First-principles data

MgSeO4 (Pnma) by r²SCAN => one-dimensional r.m.s. amplitude of vibration of magnesium atoms at 0 K 0.056 Å, one-dimensional r.m.s. amplitude of vibration of selenium atoms at 0 K 0.035 Å, one-dimensional r.m.s. amplitude of vibration of oxygen atoms at 0 K 0.059 Å